Computed values

Formula & System & Functional & Remark & Ta 4f7/2 CLS relative to the substrate component [eV] \\
\hline
TaN(100) (cubic, clean, distorted) & surface Ta atom (bonded to 5 N, and to 2 C of the adsorbate; 0.1 Å below the adsorbate-free surface's top heavy atom; one of 2 alike) beside intact adsorbed dicobalt hexacarbonyl tert-butylacetylene, coverage 0.65 per nm² & RPBE ΔSCF on r2SCAN+rVV10 geometries & its lab check passed, but had no case like this; the thin slab distorts; the surface is metastable, as it has a lower form; a lower magnetic state wasn't used; partly dissociated, with a bond stretched by over 18%; the slab is probably too thin, so it may be 0.4 eV off & -0.13 \\